compound  symmetry  system  functional  remark  substitution energy [eV]
rhombohedral Sn7Ge2Si5  R3m  Al_Ge defect (next to 1 Si and 3 Sn), site fraction 1/6  r2SCAN+SOC  doubtful: it includes the strain energy of another functional's geometry  0.3
tetragonal La2PdAu3Ge4  P-4m2  In_Ge defect (site 2 of 3), site fraction 1/16  r²SCAN  doubtful  -0.2
half-Heusler TiPtGe  -  Na_Ti defect, site fraction 1/8  PBEsol  -  3.3
orthorhombic Ga3AlPSb3  Amm2  Si_Sb defect (next to 4 Ga), site fraction 1/12  SevenNet-l3i5 (machine-learned potential)  -  0.4
tetragonal GeTe2 (germanium ditelluride)  I-4  Ga_Ge defect, site fraction 1/10  PBEsol  -  -0.6
tetragonal Ca8As5S  I-4  Al_As defect (site 2 of 2), site fraction 1/10  SevenNet-0 (machine-learned potential)  -  2.4
low-pressure magnesium boron nitride  -  Pt_B defect, site fraction 1/6  HSE06  doubtful: it includes the strain energy of another functional's geometry  5.0
Ir2CuZn5  I4/mmm  Rh substituting for Ir, 1 in 8  r²SCAN  -  -0.6
Ti2In5  P4/mbm  Hg substituting for In (site 1 of 2), 1 in 20  PBEsol  -  0.1
rhombohedral SrMgSc2Au4  R-3m  W_Sc defect, site fraction 1/8  HSE06  -  4.1
tetragonal TlS  I4/mcm  Zn substituting for Tl (4-fold site), 1 in 16  r²SCAN  -  -0.5
WAl12  Im-3  Pb substituting for Al, 1 in 24  r²SCAN  doubtful  1.3
monoclinic LaAuZn2Si  C2  Al_Si defect, site fraction 1/5  r²SCAN  -  0.3
trigonal Ge3Si8C  P3m1  Sn_Si defect (site 5 of 8), site fraction 1/32  PBEsol  -  0.8
trigonal ThIrAl  P31m  Fe_Ir defect (next to 3 Al and 6 Th), site fraction 1/9  mBEEF  doubtful: it includes the strain energy of another functional's geometry  2.4
tetragonal RuCo2CuAl4  P4/mmm  Ni_Co defect (site 1 of 2), site fraction 1/8  r²SCAN  -  -0.4
orthorhombic Hf3Se  Cmcm  Sn_Hf defect (15-fold site), site fraction 1/18  optB88-vdW  doubtful: it includes the strain energy of another functional's geometry  1.1
monoclinic Ba11Sr3  C2/m  Ca_Sr defect (12-fold site), site fraction 1/6  r²SCAN  -  0.0
trigonal Mg3Nb6O11  P-3m1  Si_O defect (next to 1 Mg and 3 Nb), site fraction 1/22  PBEsol  -  7.4
hexagonal Mg5Ni  P-62m  Co_Ni defect, site fraction 1/6  LAK  doubtful: it includes the strain energy of another functional's geometry  0.7
tetragonal RhPdIn2  P4/mmm  Sn_In defect, site fraction 1/16  rMS-RPBEl  doubtful: it includes the strain energy of another functional's geometry  0.2
magnesium metasilicate perovskite  -  Mo_Mg defect, site fraction 1/8  PBEsol  doubtful: the cell isn't fully relaxed  7.0
hexagonal Y2NiGe3  P6/mmm  Fe_Ni defect, site fraction 1/4  HSE06  -  1.6
trigonal V2W3C2N3  P3m1  B_N defect (next to 6 W), site fraction 1/12  HSE06  -  0.0